FePtNi6 (P4/mmm)
functional: WC
magnetic moment: 0.83 Bohr magnetons per atom

Al3B3N5As (Amm2)
functional: r2SCAN meta-GGA
calculated E_gap: 0.00 eV

CuSe (Cmcm)
functional: DFT (PBE)
electronic DOS in a window of about ±0.4 eV centered on the Fermi energy: 0.358 states/eV per atom

In2BNAs2 (P3m1)
functional: DFT (PBE)
electronic DOS in a window of about ±0.2 eV centered on the Fermi energy: 0.129 states/eV per atom

TaSbO5 (Cmmm), under an applied pressure of 10 GPa
functional: PET-OMAD-S (machine-learned potential)
V/N: 17.0 Å³/atom

CoMgO2 (R-3m), under an applied pressure of 4 GPa
functional: DFT (PBEsol)
V/N: 9.0 Å³/atom

ordered W0.75Mo0.25O3 (P4)
functional: PET-MAD-S 1.6 (machine-learned potential)
lowest ω_opt(Γ) (< 0 if imaginary): -155.8 cm^-1

LiAgClBr (P4/mmm)
functional: DFT (PBE)
remark: doubtful
lowest ω_opt(Γ) (< 0 if imaginary): -143.5 cm^-1